First-principles data

formula  system  functional  remark  transition-state energy relative to that on the clean surface, both referenced to the gas phase [eV]
reaction Rh(EtCp)(chd)* + O* → Rh(cyclo[C(CHCH3)CHCHCHCH])(chd)* + OH* on Rh(111) precovered with 7.6 O per nm²  1.57 nm² cell, chd: 1,3-cyclohexadiene  r2SCAN+rVV10//rev-vdW-DF2  the same calculation in rev-vdW-DF2 missed its lab check on clean surfaces' barriers; the layer has a lower arrangement that the search missed; the layer rearranges into a lower form than its reference; the search may have missed a lower arrangement of the layer; the slab's lower magnetic state isn't used; it binds differently on the clean surface; the clean surface's cell may differ in width  1.20
the reaction MoO2(acac)2* → MoO2(acac)* + acac* on Mo(110) precovered with 24.0 B per nm²  1.75 nm² cell, acac: acetylacetonate  r2SCAN+rVV10//rev-vdW-DF2  the same calculation in rev-vdW-DF2 missed its lab check on clean surfaces' barriers; the search may have missed a lower arrangement of the layer; the saddle is mainly another motion than the bond's breaking; it binds differently on the clean surface  4.58
the reaction Ru(C6H6)(chd)* + O* → Ru(cyclo[CH2CHCHCHCHCH])(C6H6)* + OH* on Ru(10-15) precovered with 5.9 O per nm²  1.69 nm² cell, chd: 1,3-cyclohexadiene  RPBE//rev-vdW-DF2  the barrier may be far too high, as the path may not begin at the reactant's lowest pose; the layer rearranges into a higher form than its reference, and a lower one may exist; the search may have missed a lower arrangement of the layer; the clean surface's cell may differ in width; it binds differently on the clean surface  2.11